First-principles data

a-As26Sb40Se34 by r²SCAN with HSE06's shift (remark: a learned potential made the glass) => refractive index n at λ = 1550 nm 4.574
a-Ge22As27Se51 by DFT-r2SCAN (remark: a learned potential made the glass) => static dielectric constant 11.0
amorphous 39.7In2O3·41.3ZrO2·19Ga2O3 by r²SCAN+rVV10 (remark: a learned potential made the glass) => ρ 6.069 g/cm3, Young's modulus of elasticity 107 GPa, average cation coordination number 5.60, average bond distance 2.099 Å, formation energy -2.37 eV atom⁻¹
amorphous Si64Al36 oxynitride with 55% N by r²SCAN with HSE06's shift (remark: a learned potential made the glass) => theoretical E_Tauc 4.79 eV, refractive index n at λ = 633 nm 1.863
amorphous 88.9SiO2·11.1Li2O by r²SCAN with HSE06's shift (remark: a learned potential made the glass) => theoretical E_Tauc 7.29 eV, refractive index n at λ = 633 nm 1.500
amorphous Ta44Zr33Al23 oxide by r²SCAN with HSE06's shift (remark: a learned potential made the glass) => theoretical E_Tauc 4.84 eV, refractive index n at λ = 633 nm 2.066
a-Ge11As42Se47 by r²SCAN+D3 (remark: a learned potential made the glass) => theoretical E_g excluding tail states 1.62 eV
a-As18S82 by r²SCAN with HSE06's shift (remark: a learned potential made the glass) => refractive index n at λ = 1550 nm 2.216
amorphous Ge20S46Te34 by r²SCAN with HSE06's shift (remark: a learned potential made the glass) => refractive index n at λ = 1550 nm 2.893
a-Si39Sb19Te11Se31 by r²SCAN+rVV10 (remark: a learned potential made the glass) => ρ 4.143 g/cm3, Young's modulus of elasticity 30.5 GPa, mean coordination number 2.99, average bond distance 2.474 Å, formation energy -0.0987 eV atom⁻¹
amorphous 94SiO2·6BaO by DFT-r2SCAN (remark: a learned potential made the glass) => static dielectric constant 4.71
a-Si0.8Al0.2O0.872N0.685 by DFT-r2SCAN (remark: a learned potential made the glass) => static dielectric constant 6.64
Fe86B14 amorphous alloy by DFT-r2SCAN (remark: a learned potential made the glass) => ρ 7.448 g/cm3, mean coordination number 12.4, average bond distance 2.507 Å, formation energy 0.0691 eV atom⁻¹
a-Ge11.5As24Sb10Te42S12.5 by a learned potential => ρ 5.029 g/cm3, total atomic number density 31.52 atoms/nm³, mean coordination number 2.705
amorphous Hf31Nb27Y22Zr20 oxide by r²SCAN with HSE06's shift (remark: a learned potential made the glass) => theoretical E_Tauc 4.36 eV, refractive index n at λ = 633 nm 2.136
amorphous Y39Hf31Zr30 oxide by DFT-r2SCAN (remark: a learned potential made the glass) => static dielectric constant 22.2
amorphous 54HfO2·24.1Al2O3·21.9Sc2O3 by DFT-r2SCAN (remark: a learned potential made the glass) => static dielectric constant 15.7
amorphous Si52H22N19C7 at 2.569 g/cm³ by r²SCAN+rVV10 (remark: a learned potential made the glass) => Young's modulus of elasticity 146 GPa, average bond distance 2.023 Å, formation energy -0.200 eV atom⁻¹, pressure (−Tr(σ)/3) 5.5 GPa
amorphous In16Te84 by r²SCAN with HSE06's shift (remark: a learned potential made the glass) => refractive index n at λ = 1550 nm 4.602
a-Si0.63Al0.25Ca0.12O0.952N0.535 by DFT-r2SCAN (remark: a learned potential made the glass) => static dielectric constant 7.98
a-Ge29Si33Se38 by r²SCAN with HSE06's shift (remark: a learned potential made the glass; this method failed a lab check: Tauc gap, between like materials) => theoretical E_Tauc 1.06 eV
a-Ge23Sb6Se47S24 by r²SCAN+rVV10 (remark: a learned potential made the glass) => ρ 3.735 g/cm3, Young's modulus of elasticity 12.5 GPa, mean coordination number 2.53, average bond distance 2.358 Å, formation energy -0.177 eV atom⁻¹
Fe62Ti14Co13Nb11 amorphous alloy by DFT-r2SCAN (remark: a learned potential made the glass) => ρ 7.500 g/cm3, mean coordination number 12.6, average bond distance 2.667 Å, formation energy 0.0475 eV atom⁻¹
a-Hf0.73Al0.27O1.427N0.292 by r²SCAN+rVV10 (remark: a learned potential made the glass) => ρ 8.492 g/cm3, Young's modulus of elasticity 159 GPa, average cation coordination number 5.89, average bond distance 2.061 Å, formation energy -3.24 eV atom⁻¹
a-Ge20Sb13Te67 by r²SCAN+rVV10 (remark: a learned potential made the glass) => ρ 5.663 g/cm3, Young's modulus of elasticity 23.2 GPa, mean coordination number 2.70, average bond distance 2.789 Å, formation energy 0.0441 eV atom⁻¹
amorphous 43.7SnO2·41.4ZnO·14.9Ga2O3 by r²SCAN+rVV10 (remark: a learned potential made the glass) => ρ 6.037 g/cm3, Young's modulus of elasticity 115 GPa, average cation coordination number 5.08, average bond distance 2.009 Å, formation energy -1.77 eV atom⁻¹
amorphous 37.9Ga2O3·23.4In2O3·38.7SnO2 by DFT-r2SCAN (remark: a learned potential made the glass) => static dielectric constant 14.8
amorphous 94.7SiO2·5.3Y2O3 by DFT-r2SCAN (remark: a learned potential made the glass) => static dielectric constant 5.09
W61Ni39 amorphous alloy by DFT-r2SCAN (remark: a learned potential made the glass) => ρ 16.02 g/cm3, mean coordination number 12.5, average bond distance 2.717 Å, formation energy 0.246 eV atom⁻¹
Co70Ga20B10 amorphous alloy by DFT-r2SCAN (remark: a learned potential made the glass) => ρ 8.443 g/cm3, mean coordination number 12.2, average bond distance 2.494 Å, formation energy 0.0253 eV atom⁻¹
amorphous 49.5SnO2·28.6ZnO·9.9In2O3·12.1HfO2 by r²SCAN+rVV10 (remark: a learned potential made the glass) => ρ 6.892 g/cm3, Young's modulus of elasticity 121 GPa, average cation coordination number 5.55, average bond distance 2.079 Å, formation energy -1.97 eV atom⁻¹
amorphous 34.2In2O3·53.7ZnO·12.1ZrO2 by r²SCAN+rVV10 (remark: a learned potential made the glass) => ρ 6.320 g/cm3, Young's modulus of elasticity 106 GPa, average cation coordination number 5.11, average bond distance 2.102 Å, formation energy -1.90 eV atom⁻¹